DFT results

formula  system  method  remark  result
reaction Ni(tmeda)(C2H5)Cl* → Ni(tmeda)(C2H4)Cl* + H* on Al/Ni-terminated NiAl(110)  tmeda: tetramethylethylenediamine  harmonic transition-state theory on r2SCAN+rVV10//rev-vdW-DF2  the same calculation in rev-vdW-DF2 missed its lab check on barriers  log10 of the forward rate constant in s⁻¹ (200 °C) -0.5; log10 of the forward rate constant in s⁻¹ (300 °C) 1.7; log10 of the forward rate constant in s⁻¹ (400 °C) 3.3
MoO2Cl(ads) → MoO2(ads) + Cl(ads) on the Mo(110) surface  -  harmonic transition-state theory on RPBE//rev-vdW-DF2  the saddle is mainly another motion than the bond's breaking  log10 of the forward rate constant in s⁻¹ (200 °C) 11.0; log10 of the forward rate constant in s⁻¹ (300 °C) 11.3; log10 of the forward rate constant in s⁻¹ (400 °C) 11.5; log10 of the backward rate constant in s⁻¹ (300 °C, per site at unit coverages) 8.3
the reaction H2O* → OH* + H* on Si-terminated C54-TiSi2(111)  -  harmonic transition-state theory on RPBE//rev-vdW-DF2  -  log10 of the forward rate constant in s⁻¹ (200 °C) 8.0; log10 of the forward rate constant in s⁻¹ (300 °C) 8.7; log10 of the forward rate constant in s⁻¹ (400 °C) 9.2; log10 of the backward rate constant in s⁻¹ (300 °C, per site at unit coverages) 3.5; log10 of the reaction probability per collision from the gas (300 °C) -7.4
CH3NC(CH3)O(ads) → CH3C(O)NCH2(ads) + H(ads) on the Ru(10-15) surface  -  harmonic transition-state theory on r2SCAN+rVV10//rev-vdW-DF2  the same calculation in rev-vdW-DF2 missed its lab check on barriers  log10 of the forward rate constant in s⁻¹ (200 °C) 6.0; log10 of the forward rate constant in s⁻¹ (300 °C) 7.2; log10 of the forward rate constant in s⁻¹ (400 °C) 8.0; log10 of the backward rate constant in s⁻¹ (300 °C, per site at unit coverages) 5.4
decomposition of adsorbed RhCl(CO)2 to adsorbed RhCl(CO) and adsorbed CO on Rh(111) with 9.9 preadsorbed O atoms per nm²  1.01 nm² cell  harmonic transition-state theory on r2SCAN+rVV10//rev-vdW-DF2  the same calculation in rev-vdW-DF2 missed its lab check on clean surfaces' barriers; the layer rearranges into a higher form than its reference, and a lower one may exist; the search may have missed a lower arrangement of the layer; the barrier may be far too high, as the top wasn't joined to the reactant; no saddle, as the path falls straight to the products; the slab's lower magnetic state isn't used; may be too fast, as any rise to the separated fragments isn't counted  log10 of the forward rate constant in s⁻¹ (200 °C) 2.8; log10 of the forward rate constant in s⁻¹ (300 °C) 4.4; log10 of the forward rate constant in s⁻¹ (400 °C) 5.6; log10 of the reaction probability per collision from the gas (300 °C, if the layer doesn't block it) 0.0
elementary step SiH3Br* → SiH3* + Br* on the Si-terminated (210) surface of TiSi (cell with b < c < a)  -  harmonic transition-state theory on optB88-vdW//rev-vdW-DF2  the same calculation in rev-vdW-DF2 missed its lab check on barriers; it probably has a faster way to split  log10 of the forward rate constant in s⁻¹ (200 °C) 12.5; log10 of the forward rate constant in s⁻¹ (300 °C) 12.5; log10 of the forward rate constant in s⁻¹ (400 °C) 12.5; log10 of the backward rate constant in s⁻¹ (300 °C, per site at unit coverages) 10.2; log10 of the reaction probability per collision from the gas (300 °C) 0.0
reaction SiH4* + Cl* → SiH3* + HCl* on Ni/Si-terminated NiSi(010) (axes b < a < c)  -  harmonic transition-state theory on optB88-vdW//rev-vdW-DF2  the same calculation in rev-vdW-DF2 missed its lab check on barriers  log10 of the forward rate constant in s⁻¹ (200 °C, per site at unit coverages) 0.8; log10 of the forward rate constant in s⁻¹ (300 °C, per site at unit coverages) 3.0; log10 of the forward rate constant in s⁻¹ (400 °C, per site at unit coverages) 4.6
the reaction [CH3][N]1[SiH]2[N]([CH3])[C]12[CH3]* → cyclo[C(CH3)(NCH3)N(CH3)SiH]* on Ir(111)  -  harmonic transition-state theory on RPBE//rev-vdW-DF2  a pose with a barely broken bond is lower; it probably has a faster way to split; further bonds break past the saddle  log10 of the forward rate constant in s⁻¹ (200 °C) 8.7; log10 of the forward rate constant in s⁻¹ (300 °C) 9.5; log10 of the forward rate constant in s⁻¹ (400 °C) 10.0
SiCl2I(ads) → SiClI(ads) + Cl(ads) on Si-terminated tetragonal MoSi2(112)  -  harmonic transition-state theory on RPBE//rev-vdW-DF2  the saddle has no imaginary mode on a rigid slab  log10 of the forward rate constant in s⁻¹ (200 °C) 7.9; log10 of the forward rate constant in s⁻¹ (300 °C) 8.7; log10 of the forward rate constant in s⁻¹ (400 °C) 9.3; log10 of the backward rate constant in s⁻¹ (300 °C, per site at unit coverages) 6.7
ligand dissociation Zn(C2H5)(acac)* → acac* + Zn(C2H5)* on the (111) facet of Ni  acac: acetylacetonate  harmonic transition-state theory on RPBE//rev-vdW-DF2  no saddle was found on the path; the reactant is unbound in this method, so this means little  log10 of the forward rate constant in s⁻¹ (200 °C) 12.8; log10 of the forward rate constant in s⁻¹ (300 °C) 12.9; log10 of the forward rate constant in s⁻¹ (400 °C) 13.0
Al(CH3)2ClF* dissociation into Al(CH3)ClF* and CH3* on the Al/Rh-terminated RhAl(110) surface  -  harmonic transition-state theory on r2SCAN+rVV10//rev-vdW-DF2  the same calculation in rev-vdW-DF2 missed its lab check on barriers; an earlier saddle may be higher  log10 of the forward rate constant in s⁻¹ (200 °C) 10.3; log10 of the forward rate constant in s⁻¹ (300 °C) 10.5; log10 of the forward rate constant in s⁻¹ (400 °C) 10.6; log10 of the backward rate constant in s⁻¹ (300 °C, per site at unit coverages) 6.4
surface step CH3NH2(ads) → CH2NH2(ads) + H(ads) on CsCl-structured RuSi(110) with mixed Ru/Si termination  -  harmonic transition-state theory on r2SCAN+rVV10//rev-vdW-DF2  the same calculation in rev-vdW-DF2 missed its lab check on barriers  log10 of the forward rate constant in s⁻¹ (200 °C) 0.2; log10 of the forward rate constant in s⁻¹ (300 °C) 2.3; log10 of the forward rate constant in s⁻¹ (400 °C) 3.8; log10 of the backward rate constant in s⁻¹ (300 °C, per site at unit coverages) 6.8; log10 of the reaction probability per collision from the gas (300 °C) -3.9
CH2CHCH2O(ads) → CH2CHCH2(ads) + O(ads) on the Co(0001) surface  -  harmonic transition-state theory on RPBE//rev-vdW-DF2  -  log10 of the forward rate constant in s⁻¹ (200 °C) 8.4; log10 of the forward rate constant in s⁻¹ (300 °C) 9.3; log10 of the forward rate constant in s⁻¹ (400 °C) 9.9; log10 of the backward rate constant in s⁻¹ (300 °C, per site at unit coverages) 2.3
the reaction CH3C(CH2)(CH3)N* → CH3C(CH2)CH3* + N* on N-terminated ε-TaN(10-11)  -  harmonic transition-state theory on rev-vdW-DF2  this method missed its lab check on barriers  log10 of the forward rate constant in s⁻¹ (200 °C) 6.2; log10 of the forward rate constant in s⁻¹ (300 °C) 7.5; log10 of the forward rate constant in s⁻¹ (400 °C) 8.4; log10 of the backward rate constant in s⁻¹ (300 °C, per site at unit coverages) 3.4
CH3I(ads) → CH3(ads) + I(ads) on the W(110) surface  -  harmonic transition-state theory on rev-vdW-DF2  this method missed its lab check on barriers  log10 of the forward rate constant in s⁻¹ (200 °C) 10.4; log10 of the forward rate constant in s⁻¹ (300 °C) 10.9; log10 of the forward rate constant in s⁻¹ (400 °C) 11.2; log10 of the backward rate constant in s⁻¹ (300 °C, per site at unit coverages) -7.7; log10 of the reaction probability per collision from the gas (300 °C) 0.0
the reaction CCN* → C2* + N* on Si-terminated tetragonal WSi2(112)  -  harmonic transition-state theory on RPBE//rev-vdW-DF2  a much lower path may exist  log10 of the forward rate constant in s⁻¹ (200 °C) -8.4; log10 of the forward rate constant in s⁻¹ (300 °C) -4.7; log10 of the forward rate constant in s⁻¹ (400 °C) -2.1; log10 of the backward rate constant in s⁻¹ (300 °C, per site at unit coverages) 0.5
the reaction COOH* → CO* + OH* on N/Ti-terminated TiN(100)  -  harmonic transition-state theory on r2SCAN+rVV10//rev-vdW-DF2  the same calculation in rev-vdW-DF2 missed its lab check on barriers; the saddle is mainly another motion than the bond's breaking  log10 of the forward rate constant in s⁻¹ (200 °C) 8.6; log10 of the forward rate constant in s⁻¹ (300 °C) 9.3; log10 of the forward rate constant in s⁻¹ (400 °C) 9.8; log10 of the backward rate constant in s⁻¹ (300 °C, per site at unit coverages) 3.3
CH3NCH(O)O(ads) → CH3NCHO(ads) + O(ads) on the Cu(111) surface  -  harmonic transition-state theory on rev-vdW-DF2  this method missed its lab check on barriers  log10 of the forward rate constant in s⁻¹ (200 °C) 11.3; log10 of the forward rate constant in s⁻¹ (300 °C) 11.6; log10 of the forward rate constant in s⁻¹ (400 °C) 11.8; log10 of the backward rate constant in s⁻¹ (300 °C, per site at unit coverages) 1.0
MoO(OH)(ads) → MoO(ads) + OH(ads) on Mo5Si3(110) with Si termination  -  harmonic transition-state theory on RPBE//rev-vdW-DF2  only an estimate, as no saddle converged  log10 of the forward rate constant in s⁻¹ (200 °C) 8.2; log10 of the forward rate constant in s⁻¹ (300 °C) 9.0; log10 of the forward rate constant in s⁻¹ (400 °C) 9.6; log10 of the backward rate constant in s⁻¹ (300 °C, per site at unit coverages) 10.0
elementary step *H2O + *I → *HI + *OH on the Si-terminated (011) surface of IrSi (b < a < c setting)  -  harmonic transition-state theory on rev-vdW-DF2  this method missed its lab check on barriers; a lower minimum lies just before the saddle; probably too high; no saddle, and the path may rise further  log10 of the forward rate constant in s⁻¹ (200 °C, per site at unit coverages) 9.7; log10 of the forward rate constant in s⁻¹ (300 °C, per site at unit coverages) 10.4; log10 of the forward rate constant in s⁻¹ (400 °C, per site at unit coverages) 11.0
HI* + O* → OH* + I* on an Co/Si-terminated CoSi(100) slab  -  harmonic transition-state theory on r2SCAN+rVV10//rev-vdW-DF2  the same calculation in rev-vdW-DF2 missed its lab check on barriers; the energy of spin polarization is rev-vdW-DF2's; the slab's lower magnetic state isn't used  log10 of the forward rate constant in s⁻¹ (200 °C, per site at unit coverages) 9.9; log10 of the forward rate constant in s⁻¹ (300 °C, per site at unit coverages) 10.4; log10 of the forward rate constant in s⁻¹ (400 °C, per site at unit coverages) 10.7; log10 of the backward rate constant in s⁻¹ (300 °C, per site at unit coverages) -0.4
the reaction Co(acac)3* → Co(CH3C(O)CHC(CH2)O)(acac)2* + H* on Si-terminated CoSi2(111)  acac: acetylacetonate  harmonic transition-state theory on r2SCAN+rVV10//rev-vdW-DF2  the same calculation in rev-vdW-DF2 missed its lab check on barriers  log10 of the forward rate constant in s⁻¹ (200 °C) 5.1; log10 of the forward rate constant in s⁻¹ (300 °C) 6.5; log10 of the forward rate constant in s⁻¹ (400 °C) 7.5; log10 of the backward rate constant in s⁻¹ (300 °C, per site at unit coverages) -3.6; log10 of the reaction probability per collision from the gas (300 °C) -3.6
reaction NH3* + Br* → NH2* + HBr* on Al-terminated Al3Ti(110)  -  harmonic transition-state theory on r2SCAN+rVV10//rev-vdW-DF2  the same calculation in rev-vdW-DF2 missed its lab check on barriers; a lower path, on which other bonds change too, may exist; a lower minimum lies just before the saddle  log10 of the forward rate constant in s⁻¹ (200 °C, per site at unit coverages) -3.1; log10 of the forward rate constant in s⁻¹ (300 °C, per site at unit coverages) -0.5; log10 of the forward rate constant in s⁻¹ (400 °C, per site at unit coverages) 1.3
Mo(NH)F5* → Mo(NH)F4* + F* on the Mo/N-terminated β-Mo2N(001) surface  -  harmonic transition-state theory on r2SCAN+rVV10//rev-vdW-DF2  the same calculation in rev-vdW-DF2 missed its lab check on barriers; may include the slab's own magnetism  log10 of the forward rate constant in s⁻¹ (200 °C) 7.7; log10 of the forward rate constant in s⁻¹ (300 °C) 8.5; log10 of the forward rate constant in s⁻¹ (400 °C) 8.9